Crystal  Space group  System  Functional  Remark  Result
Ti2NCl  No. 164  -  GGA-PBEsol  -  elastic Debye temperature θ_D 554.4 K
Bi3SbTe6  No. 6  -  PBE+D3(BJ)  -  average volume per atom 34 Å³ per atom
ordered BiBr2.5Cl0.5  -  freestanding sheet  WC  doubtful  conduction band minimum below the vacuum level 4.4 eV
MnP-type nickel monogermanide  -  (001) facet, 11.7 Å slab  GGA-PBE  -  mean nearest-neighbor separation 2.364 Å; slab thickness d between the centres of the outermost atoms 10.49 Å; minimum atomic pair distance r_min 2.346 Å
ordered NbAs0.25P0.75  No. 9  Ge incorporated on the P sublattice (GeP) (site 2 of 3), 1 of 12 replaced  r²SCAN  doubtful: it includes the strain energy of another functional's geometry  substitution energy 1.8 eV
InGaAl4P6  P3m1  -  DFT-LDA  -  effective mass of electrons 0.34 m_0
Tl3TaSe4  I-43m  -  GGA-PBE  -  effective mass of electrons 1.01 m_0
ordered HgS0.5Te0.5  No. 115  Br incorporated on the S sublattice (BrS), -0.5% equibiaxial strain parallel to (001), Br doping level 25%  GGA-PBE  -  calculated energy separation between the highest filled and lowest empty states 0.000 eV